Computed values

Within ωB97M-V/SMD//B3LYP-D4, In–N bond oxidation in In(OH)2(H2O)-NH2 (InN cluster model) by aqueous H2O2 (3 additional explicit water molecules, 1 M etchant, stepwise oxidation) (remark: this method missed its lab check; probably too high, as this functional overestimates saddles with a long O-O bond; the metal has fewer neighbors than in many solids, so may react far more easily than its film; the metal may hold too few waters; ωB97M-V's barriers on metals are below measured ones) is found to have an effective activation Gibbs energy at 25 °C (maximum rise above the lowest preceding minimum, reactants included) of 142.2 kJ mol⁻¹ and a log10 of the per-bond transition state theory rate in s⁻¹ at 25 °C in 1 M etchant of -12.1.
Within r2SCAN+rVV10, one H2 molecule in Si44N62H26 model of a-SiN:H with 20% hydrogen content (diffusion bottleneck in a single cell, Si10N10 ring, centred 1.52 Å from the closest atom of the pristine glass, closest contact H···H at 1.73 Å) (remark: not checked against measurements; the glass is a bond-switching model) is found to have a permeation activation energy EP (maximum along the most favorable pathway through the glass, measured from the free gas) of 0.60 eV, an Ea for diffusion (highest transition state on the easiest route through the glass vs. the most stable site) of 0.67 eV and a ZPE-corrected minus uncorrected permeation barrier of 0.15 eV.
A C atom (in C3H9Si; bonded to 3 H and Si; C-Si 1.89 Å; one of 2 alike) of reacted SiMe3Cl (split into C3H9Si (on Ta) and Cl (on Ta)) on bare cubic TaN(100), distorted (coverage 0.65 per nm²) was studied in r2SCAN ΔSCF on r2SCAN+rVV10 geometries (remark: not checked against measurements; the thin slab distorts; the surface is metastable, as it has a lower form; the slab is probably too thin, so it may be 0.4 eV off; other products may be lower), where its C 1s core-level shift relative to C bonded to 3 H and Si in gas-phase SiMe3Cl (adsorbate-free surface's work function added) equals -2.72 eV, its initial-state part of the C 1s shift (relative to C bonded to 3 H and Si in gaseous SiMe3Cl, after adding the adsorbate-free surface's work function) equals -0.83 eV and its final-state (screening) part of the C 1s shift (relative to C bonded to 3 H and Si in gaseous SiMe3Cl, after adding the adsorbate-free surface's work function) equals -1.89 eV.
Within LAK + Boltzmann transport with a constant relaxation time, Ti3B4 [No. 71] (structure optimized with r2SCAN, axes chosen so that c > b > a) (remark: the same calculation in r2SCAN missed its lab check on Hall coefficients for a constant mean free path; so anisotropic that a polycrystal's value can lie far from the mean) is found to have a normal Hall coefficient at 295 K (low field along a, negative for n-type conduction) of 0.815 ×10⁻¹⁰ m³/C, a 295 K ordinary Hall coeff. (low field, B along b, − for electrons, + for holes) of 0.473 ×10⁻¹⁰ m³/C, an ordinary weak-field Hall coefficient at 295 K with the field along the c axis (negative for electron-like carriers) of -0.012 ×10⁻¹⁰ m³/C and a directional mean of the ordinary Hall coefficient for ωcτ ≪ 1 at 295 K (RH < 0 for electrons) of 0.425 ×10⁻¹⁰ m³/C.
the gas-phase dissociation SiCl2Br → SiCl2 + Br was studied in ωB97M-V//ωB97X-D3(BJ) (remark: not checked against measurements), where its dissociation energy at 0 K equals 1.94 eV.
an isolated pair of neutral Kr and Ag atoms (lowest electronic state found, positive if the Ag end is positive) was studied in scalar-relativistic r2SCAN, where its dipole moment with the atoms 0.7 Å apart equals -2.42 D, its dipole moment with the atoms 0.8 Å apart equals -2.02 D, its dipole moment with the atoms 0.9 Å apart equals -1.70 D, its dipole moment with the atoms 1 Å apart equals -1.71 D, its dipole moment with the atoms 1.1 Å apart equals -1.69 D and its dipole moment with the atoms 1.2 Å apart equals -1.74 D.
Within r2SCAN+rVV10, a freestanding HfO2 membrane with (010) faces and 6 cation layers, derived from the polar oIII polymorph (Pca2_1) (unpassivated film, in-plane lattice biaxially strained by +1.5%, c is the polar axis) (remark: not checked against measurements) is found to have an in-plane stress along the 5.11 Å cell edge in the bulk crystal at the same strain (tensile positive) of 6.33 GPa, an in-plane normal stress of the equally strained bulk transverse to the 5.11 Å lattice vector (positive in tension) of 5.91 GPa and an absolute value of the bulk shear stress τxy at the film's strain (x along the 5.11 Å lattice vector, z along the film normal) of 0.00 GPa.
a substrate-free alpha-Ga2O3 film (R-3c corundum) with (0001) orientation and 6 layers of cations (1 adsorbed HF per face per 22 Å² surface unit cell, indices based on a 5.0 × 5.0 × 13.4 Å unit cell) was studied in r2SCAN on r2SCAN+rVV10 geometries (remark: not checked against measurements), where its surface energy (mean of both faces, relative to the crystal and free HF at 0 K) equals 0.14 J/m2, its energy relative to the bulk β (C2/m) phase and free HF at 0 K equals 59.5 meV per cation, its energy of the crystal that it was cut from relative to the bulk β (C2/m) phase equals 28.6 meV per cation and its energy of adsorption on the initially bare film, per HF (negative when energetically favoured) equals -1.513 eV.
Within r²SCAN, substitutional Zr on the Rh site at the (111) intrinsic stacking fault in Rh [No. 225] is found to have a Bader charge of Zr at the site nearest the fault plane of 1.71 e, a nearest-neighbour distance of Zr at the site closest to the fault plane of 2.709 Å, a net atomic charge of Zr from Bader analysis, far from the fault of 1.72 e, a shortest bond length of Zr in the bulk-like region away from the fault of 2.71 Å and a relaxation volume at a bulk-like site far from the fault plane of 6.2 Å^3.
Within HSE, oxygen-vacancy–nitrogen complex near the interface of an amorphous Al2O3 film on amorphous In3GaZn2O8 (0.4 Å deep in a-In3GaZn2O8, measured from interface 1) (remark: one site in one model; the glass itself may hold the carrier; the passivant doesn't stay bonded at the defect; this method missed its lab check) is found to have a (+2/+1) charge transition level above the a-In3GaZn2O8 VBM of 0.67 eV.
the gas-phase dissociative ionization e⁻ + MnMe(CO)2 → MnMe(CO) + CO⁺ + 2 e⁻ was studied in B2GP-PLYP-D3(BJ)//ωB97X-D3(BJ) (remark: not checked against measurements; spin-contaminated; a structure keeps a stray imaginary mode), where its reaction threshold energy from thermochemistry at 0 K equals 14.62 eV.
An O atom (bonded to 2 In and 2 Zn; 3.26 Å from the defect) at interstitial H (charge -1; as a hydroxyl; nearest metals Zn at 2.7 Å, In at 2.8 Å, Ga at 2.8 Å, In at 3.0 Å and Zn at 3.1 Å) in low-density a-InGaZnO4 model with ρ = 5.24 g·cm⁻³ was studied in r²SCAN (remark: not checked against measurements; a learned potential made the glass; metals trap two of the electrons, and in HSE06 such forms are almost never as stable as charge +1; includes a lasting rearrangement of the glass; without the cell's charged background, about 0.2 eV higher per unit of positive charge; with the core hole its sign may differ), where its ΔEB(O 1s, initial state) with respect to the pristine-film O average equals 0.33 eV and its initial-state contribution to the O 1s binding energy shift, referenced to the same atom with no defect present equals 0.01 eV.
Within r2SCAN+rVV10 on rescaled rev-vdW-DF2 geometries, S substituting for one Si atom in the outermost atomic layer of Si-terminated NbSi2(10-12) (remark: the same calculation in rev-vdW-DF2 missed its lab check on pure metals) is found to have a formation energy of substitutional S on the Si site relative to H2S(g) − H2(g) and Si(s) of -1.35 eV and an impurity segregation energy, E(this site) − E(same site type 4.1 Å deep) of -1.76 eV.
Within ωB97M-V/C-PCM//B3LYP-D4, the cleavage of the Si–N bond of the silicon nitride cluster model SiF3-NH2 by HF in aqueous solution (3 additional explicit water molecules, 1 M etchant, associative mechanism) (remark: this method missed its lab check; in ωB97M-V/SMD it lies below a neighboring minimum, so is no barrier from that side) is found to have a Gibbs free energy of the second transition state (H transfer) relative to the separated reactants at 25 °C of -4.0 kJ mol⁻¹.
The reaction OH* + PhSH → SPh* + H2O (PhSH = benzenethiol) on non-crystalline SiO2 with 4.1 surface OH groups per square nanometer (1.45 nm² supercell) was studied in HSE06-D3(BJ)//r2SCAN+rVV10 (remark: not checked against measurements; one patch of a glass that a learned potential made; the slab has a lower form), where its adsorbed-product state energy with respect to the isolated reactants equals -0.16 eV, its net reaction energy with reactants and products at infinite separation equals 0.05 eV and its gaseous product desorption energy equals 0.21 eV.
the gas-phase reaction Al(CF3)3 → Al(CF3)2 + CF3 was studied in r2SCAN-D4//PBE0-D3(BJ) (remark: not checked against measurements), where its BDE at 298 K equals 281.1 kJ mol⁻¹.
Within B2GP-PLYP-D3(BJ)//ωB97X-D3(BJ), the gas-phase dissociative electron attachment e⁻ + CF3COMe → CF3C(O)CH2 + H⁻ (parent molecule: 1,1,1-trifluoroacetone) (remark: not checked against measurements) is found to have a reaction threshold energy from thermochemistry at 0 K of 3.54 eV.
Within r2SCAN+rVV10 with HSE06 band edges, the point defect W_i in α-SnO [No. 129] (remark: a lower state may be missing; this method missed its lab check) is found to have a highest stable charge q of 1 e and a lowest charge state that is stable of 0.00 e.
Sb_Sn point defect in suspended monolayer 1T-SnS2 was studied in HSE (remark: a lower bound, as the guest's own compounds aren't counted; not checked against measurements), where its E_form (neutral, Sn-rich, solid Sb reservoir) equals 1.28 eV and its E_form (neutral, S-rich, solid Sb reservoir) equals -0.08 eV.
Within DD-PBE0, O interstitial in amorphous In-Ga-O (In:Ga = 2:1) (at a site where it rests at charge 0 as a peroxide ion, with O bonded to Ga at 2.14 Å, In at 2.24 Å, In at 2.44 Å, and O bonded to Ga at 2.05 Å, In at 2.23 Å, In at 2.40 Å, In at 2.63 Å) (remark: a learned potential made the glass; not checked against measurements, and a related check on crystals missed; a single hole may be bound too weakly; one site in one model) is found to have a (0/−) level's depth below the conduction band minimum of 1.26 eV, a (−/2−) level's depth below the conduction band minimum of 1.84 eV, a (0/−) level relative to the valence band maximum of 2.04 eV and a (−/2−) level relative to the valence band maximum of 1.45 eV.
(benzene)(1,3-cyclohexadiene)ruthenium adsorbed on β-Si3N4(0001) with 6.0 NH2 and 6.0 NH per nm² (molecular adsorption, coverage 0.67 nm⁻²) was studied in rev-vdW-DF2//r2SCAN+rVV10 (remark: not checked against measurements), where its adsorption energy, defined as E(adsorbate/surface) − E(surface) − E(free adsorbate) equals -0.56 eV.
An O atom (bonded to 2 In and 1 Ga; 3.70 Å from the defect) at interstitial H (charge +1; as a hydroxyl; nearest metals Ga at 2.4 Å, In at 2.7 Å, In at 2.8 Å, Ga at 2.9 Å and Zn at 3.0 Å) in a-InGaZnO (In:Ga:Zn = 2:1:1) was studied in LAK on r2SCAN geometries (remark: such values missed their lab check; a learned potential made the glass), where its ¹⁷O quadrupolar coupling constant C_Q equals 4.74 MHz.
Within r2SCAN ΔSCF on HSE06 geometries, an O atom (bonded to 2 Si at 1.64 to 1.68 Å with an angle of 126°; 2.7 Å from the defect's centre; 1.8 Å into the amorphous SiO2 from the SiO2/HfO2 interface nearest the channel's lower face) at an O vacancy (charge 0; 1.3 Å into the amorphous SiO2 from the Si/SiO2 interface at the channel's lower face) in a stack of HfO2/SiO2 on a (001)-oriented silicon substrate (remark: atoms' shifts narrowly missed their lab check; one small model of the interface) is found to have an O 1s XPS peak shift on the binding-energy scale, measured from the mean position inside the defect-free amorphous SiO2 covering the top of the channel of -0.15 eV.
Within scalar-relativistic CCSD(T), the isolated neutral Cs–Os diatomic system (lowest electronic state found, head-on collision, vs. center-of-mass energy) (remark: not checked against measurements; less sure, as one determinant describes the pair poorly) is found to have a closest-approach distance at 300 eV of 1.025 Å.